Calculated properties

With a mean-field microkinetic model on r²SCAN+rVV10//rev-vdW-DF2 (worse than guessing on published processes), we obtain for the (EtCp)Ir(CO)2/O3 thermal ALD process for Ir on Ir(111) (doses: 10 Pa for 2 s then 100 Pa for 10 s, with 5 s purges) (remark: this model missed its lab check; the precursor already loosens a ligand as it lands; the model has no sink for the precursor's carbon, so any that stays limits growth; saturation is unsure, as dense layers rebuild the surface; self-limited growth, with solid IrO2 favoured) a net Ir atom uptake per ALD cycle at 300 °C of 0.51 atoms/nm².